At the rev-vdW-DF2//r2SCAN+rVV10 level, the reaction SiMe2(C2H4CF3)(NMe2) → C7H15F3NSi* + H* (by C-H scission, with the H going to the surface's N; SiMe2(C2H4CF3)(NMe2) = (dimethylamino)dimethyl(3,3,3-trifluoropropyl)silane) on bare TiN(100) (1.16 nm² cell) (remark: r2SCAN+rVV10 missed its lab check on barriers; crowded by its periodic images) shows a surface reaction barrier starting from the adsorbed state of 1.10 eV and a transition-state level, with the zero of energy at the separated reactants of 0.00 eV.
At the transition-state theory on optB88-vdW//r2SCAN+rVV10 level, the reaction HfCl4 → HfCl3* + Cl* at a full inhibitor layer of 1,3-dimethylimidazol-2-ylidene (bound by IMe + H* → C5H9N2*; 0.8 per nm²) on amorphous HfO₂ surface with an OH density of 6.7 nm⁻² (cell footprint 1.19 nm², gas pressure set to 10 Pa) (remark: not checked against measurements; from a constrained structure, not a true saddle; no saddle was found; one patch of a glass that a learned potential made; with estimated vibrations) shows a log10 of the site-normalized forward reaction rate in s⁻¹ at 250 °C, treating the reaction as irreversible of 4.1.
According to transition-state theory on ωB97M-V//r2SCAN+rVV10, HfCl4 adsorbed on amorphous SiO₂ after drying, with exposed, strained Si and a free OH coverage of 1.4 per nm² (A = 1.45 nm² per cell) (remark: not checked against measurements; one patch of a glass that a learned potential made; the slab has a lower form) has a kB T² d ln k_des/dT for molecular desorption at 250 °C of 1.19 eV, a log10 of the first-order rate constant for molecular desorption in s⁻¹ at 150 °C of 2.9, a log10 of the first-order rate constant for molecular desorption in s⁻¹ at 250 °C of 5.7, a log10 of the first-order rate constant for molecular desorption in s⁻¹ at 350 °C of 7.5 and a log10 of the first-order rate constant for molecular desorption in s⁻¹ at 450 °C of 8.8.
At the transition-state theory on rev-vdW-DF2//r2SCAN+rVV10 level, the reaction Ru(EtCp)2 → C14H17Ru* + H* (by C-H scission; Ru(EtCp)2 = bis(ethylcyclopentadienyl)ruthenium) at a full inhibitor layer of aniline (bound by aniline → C6H6N* + ½ H2; 2.7 per nm²), less one molecule per cell, on clean W(110) (cell footprint 1.48 nm², gas pressure set to 10 Pa) (remark: not checked against measurements; a higher saddle may lie on the way; a spectator ligand has slipped on or left its metal; an unconfirmed saddle; with estimated vibrations) shows an Arrhenius activation energy of the reaction from the adsorbed state at 250 °C of 0.40 eV, a log10 of the forward rate constant from the adsorbed state (s⁻¹) at 250 °C of 8.7, a common logarithm of the rate coefficient for the reverse process (per second) at 250 °C of 5.3 and a log10 of the reactive sticking coefficient at 250 °C of -1.6.
According to transition-state theory on r2SCAN+rVV10, the reaction PH2(tBu) → PH2* + tBu* (PH2(tBu) = (tert-butyl)phosphine) on germanium (100) surface, 2×1 dimer reconstruction, with one hydrogen atom on each dimer atom (cell footprint 1.28 nm², gas pressure set to 10 Pa) (remark: this method missed its lab check on sticking probabilities; a higher saddle may lie on the way; a lower path may exist; with estimated vibrations) has a log10(net TOF / s⁻¹) at 150 °C, without competing reactions of -35.1, a log10(net TOF / s⁻¹) at 250 °C, without competing reactions of -28.4, a log10(net TOF / s⁻¹) at 350 °C, without competing reactions of -23.9 and a log10(net TOF / s⁻¹) at 450 °C, without competing reactions of -21.0.
According to rev-vdW-DF2//r2SCAN+rVV10, MoCl5 adsorbed on a full inhibitor layer of butylphosphonic acid (bound by BuPO3H2 + OH* → PC4H10O3* + H2O; 3.4 per nm²), less one molecule per cell, on amorphous MoO₃ slab with a surface OH density of 4.1 per nm², modeling the native oxide on molybdenum (A = 1.46 nm² per cell) (remark: not checked against measurements; includes a rearrangement of the surface; one patch of a glass that a learned potential made; the reference layer relaxed to a lower form) has an adsorption energy for molecular (undissociated) adsorption, negative if favourable of -0.94 eV.
At the transition-state theory on optB88-vdW//r2SCAN+rVV10 level, the reaction N-H* + HfCl4 → N-HfCl3* + HCl at a full inhibitor layer of (3-aminopropyl)triethoxysilane (bound by APTES → SiC9H22NO3* + H*; 1.7 per nm²), less one molecule per cell, on amorphous Si₃N₄ surface with 4.3 NH₂ nm⁻² and 4.3 NH nm⁻² (cell footprint 1.16 nm², gas pressure set to 10 Pa) (remark: not checked against measurements; an unconfirmed saddle; its edge-sharing tetrahedra may be unusually reactive; one patch of a glass that a learned potential made; the slab has a lower form; with estimated vibrations) shows an Arrhenius activation energy of the reaction from the adsorbed state at 250 °C of 0.63 eV, a log10 of the forward rate constant from the adsorbed state (s⁻¹) at 250 °C of 7.1, a common logarithm of the rate coefficient for the reverse process (per second) at 250 °C of 12.1 and a log10 of the reactive sticking coefficient at 250 °C of 0.0.
According to transition-state theory on rev-vdW-DF2//r2SCAN+rVV10, the reaction TaCl5 → TaCl4* + Cl* at a full inhibitor layer of (dimethylamino)trimethylsilane (bound by SiMe3(NMe2) → SiC5H14N* + ½ H2; 1.9 per nm²), less one molecule per cell, on clean Ru(0001) (cell footprint 1.57 nm², gas pressure set to 10 Pa) (remark: not checked against measurements; an unconfirmed saddle; the product can fall back, so it assumes a further step that takes 1 s; with estimated vibrations) has a log10(net TOF / s⁻¹) at 250 °C, without competing reactions of -0.2, a log10(net TOF / s⁻¹) at 400 °C, without competing reactions of -0.1 and a log10(net TOF / s⁻¹) at 550 °C, without competing reactions of 0.1.
At the rev-vdW-DF2//r2SCAN+rVV10 level, tetrakis(dimethylamido)hafnium adsorbed on a full inhibitor layer of ethanol (bound by EtOH → C2H5O* + ½ H2; 7.8 per nm²), less one molecule per cell, on bare TaN(100) (cubic, distorted) (A = 1.54 nm² per cell) (remark: not checked against measurements; its electronic state is in doubt; the ideal slab's distortion is peculiar to this cell) shows an adsorption energy for molecular (undissociated) adsorption, negative if favourable of -0.58 eV.
At the optB88-vdW//r2SCAN+rVV10 level, H2 adsorbed on amorphous WO3 with 4.1 OH per nm² (a model of tungsten's native oxide), carrying the product of O-H* + Ru(dmpd)2 → O-Ru(dmpd)* + Hdmpd (1.46 nm² cell) (remark: not checked against measurements; one patch of a glass that a learned potential made; the precursor's own reaction is doubtful) shows an adsorption energy for molecular (undissociated) adsorption, negative if favourable of -0.41 eV.
According to transition-state theory on optB88-vdW//r2SCAN+rVV10, the reaction SiMe2(NMe2)2 → SiMe2(NMe2)* + NMe2* (with one of the surface's OH pulled off it and onto the Si in the product's settled form, so that the unit has no bond to the surface; SiMe2(NMe2)2 = bis(dimethylamino)dimethylsilane) on amorphous Al₂O₃ surface with an OH density of 7.2 nm⁻² (cell footprint 1.11 nm², gas pressure set to 10 Pa) (remark: r2SCAN+rVV10 missed its lab check on sticking probabilities; one patch of a glass that a learned potential made; other bonds change too; the saddle covers only part of the step; the slab has a lower form; with estimated vibrations) has a log10 of the forward rate constant from the adsorbed state (s⁻¹) at 250 °C of -5.2.
According to transition-state theory on r2SCAN+rVV10, the reaction Si-H* + Hf(MeCp)2Me(OMe) → Si-Hf(MeCp)2(OMe)* + CH4 (Hf(MeCp)2Me(OMe) = methoxo(methyl)bis(methylcyclopentadienyl)hafnium) on Si(100)-(2×1) surface with one NH₂ and one H per dimer and all NH₂ groups aligned on one side of the row (cell footprint 1.18 nm², gas pressure set to 10 Pa) (remark: this method missed its lab check on sticking probabilities; crowded by its periodic images; with estimated vibrations) has a log₁₀ of the Arrhenius prefactor for the surface reaction starting from the adsorbed state, in s⁻¹, at 250 °C of 11.5 and a log10 of the forward rate constant from the adsorbed state (s⁻¹) at 250 °C of -2.9.
According to transition-state theory on optB88-vdW//r2SCAN+rVV10, the reaction MoO2Cl2 → MoO2Cl* + Cl* on Co(0001) slab carrying a complete H adlayer in the fcc hollows (cell footprint 0.84 nm², gas pressure set to 10 Pa) (remark: r2SCAN+rVV10 missed its lab check on sticking probabilities; an unconfirmed saddle; another reaction may be faster; with estimated vibrations) has an Arrhenius activation energy of the reaction from the adsorbed state at 250 °C of 1.55 eV, a log10 of the forward rate constant from the adsorbed state (s⁻¹) at 250 °C of -2.0, a common logarithm of the rate coefficient for the reverse process (per second) at 250 °C of 11.2 and a log10 of the site-normalized forward reaction rate in s⁻¹ at 250 °C, treating the reaction as irreversible of -10.1.
According to optB88-vdW//r2SCAN+rVV10, the reaction Ru(PhEt)(Et-chd·H)* + H2 → RuH(PhEt)* + Et-chd·H2 on hydroxylated monoclinic ZrO2(-111), with 4.5 bridging OH per nm², carrying the product of O-H* + Ru(PhEt)(Et-chd) → O-Ru(PhEt)(Et-chd·H)* (A = 1.33 nm² per cell) (remark: not checked against measurements; a lower path may exist; its electronic state is in doubt; the saddle may be that of another motion) has a surface reaction barrier starting from the adsorbed state of 1.44 eV and a transition-state level, with the zero of energy at the separated reactants of 1.21 eV.
According to transition-state theory on r2SCAN+rVV10, the reaction HfCp2Me2 → HfC11H13* + CH3* (HfCp2Me2 = bis(cyclopentadienyl)dimethylhafnium) at a full inhibitor layer of pyridine (bound by pyridine → C5H4N* + ½ H2; 4.7 per nm²), less one molecule per cell, on bare Cu(111) (1.48 nm² cell, gas at 10 Pa) (remark: not checked against measurements; a surface atom is drawn up, over an unknown barrier; from a constrained structure, not a true saddle; with estimated vibrations) has a log₁₀ of the Arrhenius prefactor for the surface reaction starting from the adsorbed state, in s⁻¹, at 250 °C of 12.0 and a log10 of the forward rate constant from the adsorbed state (s⁻¹) at 250 °C of -24.2.
According to r2SCAN+rVV10, the reaction O-H* + Mo(NtBu)2(NMe2)2 → O-Mo(NtBu)2(NMe2)* + HNMe2 (Mo(NtBu)2(NMe2)2 = bis(tert-butylimido)bis(dimethylamido)molybdenum) on disordered RuO2 layer on Ru(0001), with 3.8 OH per nm² (a model of ruthenium's native oxide) (1.57 nm² cell) (remark: one patch of a glass that a learned potential made) has a H–N separation at the saddle point for the bond that forms of 1.38 Å, a Mo–O separation at the saddle point for the bond that forms of 2.08 Å, a dTS(O–H) of the bond cleaved in the reaction of 1.12 Å, a dTS(Mo–N) of the bond cleaved in the reaction of 2.13 Å, a lower bound on the saddle-point imaginary frequency of 524 cm^-1 and a ZPE(TS) − ZPE(separated reactants) of 0.07 eV.
According to r2SCAN+rVV10, H2 adsorbed on a full inhibitor layer of trimethoxy(propyl)silane (bound by Si(nPr)(OMe)3 → SiC6H15O3* + ½ H2; 1.8 per nm²) on clean Pt(111) (A = 1.67 nm² per cell) (remark: this method missed its lab check on layers' densities and losses) has an adsorption energy for molecular (undissociated) adsorption, negative if favourable of -0.09 eV.
At the rev-vdW-DF2//r2SCAN+rVV10 level, an inhibitor layer of aniline (bound by aniline → C6H6N* + ½ H2) on Mo(110), with half a layer of O in threefold hollows (2×1) (1.82 nm² cell) (remark: r2SCAN+rVV10 missed its lab check on layers' densities and losses) shows a saturation coverage, until sites run out or further molecules gain over 0.7 eV less than the first of 3.9 molecules per nm².
According to r2SCAN+rVV10, (1-ethyl-1,4-cyclohexadiene)(ethylbenzene)ruthenium adsorbed on 4H-SiC(0001) with 1 ML of OH (one atop each surface Si) (A = 0.98 nm² per cell) (remark: crowded by its periodic images; on the hexagonally stacked one of this polytype's two terraces) has a shortest H(molecule)–H(surface) distance of 2.04 Å, an adsorption-induced elongation of the molecule's longest-stretched Ru-C bond of 3 % and a Bader charge of the adsorbate of 0.02 e.
According to transition-state theory on optB88-vdW//r2SCAN+rVV10 (no better than guessing on published processes), the initial uptake of dicobalt hexacarbonyl tert-butylacetylene with no inhibitor on bare Co(0001) versus amorphous SiO2 with 4.1 OH per nm² (precursor at 10 Pa) (remark: r2SCAN+rVV10 missed its lab check on sticking probabilities; first steps on ideal surfaces, not a film's selectivity; one patch of a glass that a learned potential made; the slab has a lower form; this approach missed its lab check on selectivity; uptake on Co(0001) may be too high; uptake on SiO2 is rough) has a lg of the substrate-to-substrate uptake rate ratio, Co(0001) divided by SiO₂, T = 150 °C of 8.5, a lg of the substrate-to-substrate uptake rate ratio, Co(0001) divided by SiO₂, T = 250 °C of 7.7 and a lg of the substrate-to-substrate uptake rate ratio, Co(0001) divided by SiO₂, T = 350 °C of 7.2.